Formula, Symmetry, System, Functional, Remark, Result
Zr, P6₃/mmc, carbon diffusing interstitially, r²SCAN+rVV10 on rescaled r²SCAN geometries, the same calculation in r2SCAN missed its lab check on diffusivities, migration barrier for diffusion within the (001) plane (without zero-point energy) 2.26 eV; migration barrier for diffusion within the (001) plane (with zero-point energy from r2SCAN) 2.22 eV
NiSi, Pnma, "P migration by the interstitial mechanism, at rest P takes a site of Si and pushes that atom out", DFT (r2SCAN), "not checked against measurements; the lowest interstitial has a host atom off its site, which may take a high barrier to reach; in the undisturbed crystal it would dissolve less, bind to vacancies much more strongly and perhaps move faster; reaching this path from the most stable site may cost more", migration barrier for diffusion within the (001) plane (without zero-point energy) 1.85 eV; migration barrier for diffusion within the (001) plane (with zero-point energy) 1.84 eV
TiAlN₂, I4₁/amd, "argon diffusing interstitially, in its equilibrium configuration Ar kicks out a host N atom and occupies its site", DFT (r2SCAN), "not checked against measurements; the small cell strains the interstitial, raising its energy; the small cell strains the saddle, raising its energy; by separate channels that join only at a higher energy", migration barrier for diffusion within the (001) plane (without zero-point energy) 2.36 eV; migration barrier for diffusion within the (001) plane (with zero-point energy) 2.35 eV